Calculated properties

InLuO3 [P63cm] / r2SCAN+rVV10 / atomic volume: 13.4 Å^3/atom
Mo2GaLiO8(10-1) surface [P-1] / r2SCAN meta-GGA / ionization energy: 8.06 eV
chalcopyrite AlAgSe2 [I-42d] / r2SCAN with spin-orbit coupling / ΔSO (r2SCAN+SOC): 0.192 eV / VB-edge spin splitting Δv from r2SCAN: 30 meV / linear spin-splitting coefficient at the valence band maximum (r2SCAN): 0.35 eV Å / proportion of Rashba-type spin texture at the VB edge calculated with r²SCAN: 0.00 % / r2SCAN share of the spin texture along one axis near the VBM: 50 %
CaLiSb [Pnma] / r2SCAN meta-GGA / formation enthalpy: -1.11 eV/atom
zircon-type CeSiO4 / HSE06 hybrid DFT / calculated minimum direct band gap: 3.29 eV
MgZr8 [Cmcm], (331) surface / r2SCAN meta-GGA / electron work function: 3.75 eV
Mo2ThSi2C(001) surface [P4/mmm] / r2SCAN meta-GGA / surface formation energy: 1.80 J/m2
Sr6FeC2N7 [P21212] / r2SCAN meta-GGA / bulk modulus B0: 61 GPa
ZnF2 [Pbcn], temperature: 300, grain: 20 / Boltzmann equation in PET-MAD, on a structure that the potential relaxed and DFT didn't / κC/(κP + κC) at room temperature (phonon BTE, ML potential): 10.85 % / relative weight of the four-phonon channel in the scattering of phonons that carry heat, from MLIP-based Boltzmann transport at room temperature: 8.5 % / Λ at κ_cum/κL = 0.5 (MLP-based phonon BTE, 300 K): 12.9 nm / lattice thermal conductivity along the a axis at room temperature from the Boltzmann transport equation with a machine learning interatomic potential: 4.98 W/m-K / lattice thermal conductivity along the b axis at room temperature from the Boltzmann transport equation with a machine-learning potential: 4.71 W/m-K / phonon thermal conductivity along the c axis at room temperature from the BTE with an ML potential: 5.68 W/m-K
Al2SrO4(110) surface [P21/c] / r2SCAN meta-GGA / surface formation energy: 1.46 J/m2
Al4Pt2Co [R-3m] / r2SCAN meta-GGA / formation enthalpy: -0.93 eV/atom
NiAs2O6 [P-31m], temperature: 300 / Boltzmann equation in PET-OMat, on a structure that the potential relaxed and DFT didn't / κC/(κP + κC) at room temperature (phonon BTE, ML potential): 1.81 % / relative weight of the four-phonon channel in the scattering of phonons that carry heat, from MLIP-based Boltzmann transport at room temperature: 6.7 % / Λ at κ_cum/κL = 0.5 (MLP-based phonon BTE, 300 K): 34.7 nm / lattice thermal conductivity along the a axis at room temperature from the Boltzmann transport equation with a machine learning interatomic potential: 18.67 W/m-K / lattice thermal conductivity along the b axis at room temperature from the Boltzmann transport equation with a machine-learning potential: 18.67 W/m-K / phonon thermal conductivity along the c axis at room temperature from the BTE with an ML potential: 10.67 W/m-K
Ga2MgTe4 [I-4] / HSEsol / net magnetization: 0.00 μ_B/atom
parkerite-type Bi2Ni3S2 / r2SCAN+rVV10 / theoretical density: 8.66 g/cc / energy relative to competing phases: -15 meV per atom / cohesive energy of the solid: 4.02 eV/atom / density of states at the Fermi level: 0.30 per eV per atom; vs lab value: Bi2Ni3S2 (parkerite, Pmc21): density = 8.4 g/cm³
CaTiVP3O12 [R3c] / Boltzmann equation in the hybrid HSE06 (remark: without scattering by spins) / κL anisotropy (max/min) at room temperature from the HSE06 phonon BTE: 1.07 / phonon thermal conductivity κph in the direction where it is lowest, from the Boltzmann equation with HSE06 at room temperature: 2.56 W/m-K / HSE06 lattice thermal conductivity κ_lat at room temperature, averaged over x, y and z: 2.64 W/m-K
ZnSe / r2SCAN with the gap of HSE06, with independent particles / largest principal static electronic refractive index n(0): 2.46 / Wemple–DiDomenico oscillator energy: 5.7 eV